Calculations on CuPtRuTi [Pmmm, orthorhombic] (P = 6 GPa) with MACE-MPA-0 (machine-learned potential) yield a volume per atom of 13.7 A^3/atom.
Calculations on W2Nb [Fd-3m, cubic] with r2SCAN+rVV10 yield a volume per atom of 17.4 A^3/atom.
Calculations on CuSc2 [I4/mmm, tetragonal] with PET-OMat-S (machine-learned potential) yield a volume per atom of 19.9 A^3/atom.
Calculations on AlCuCoRu [P4mm, tetragonal] with DFT-r2SCAN yield a volume per atom of 12.3 A^3/atom.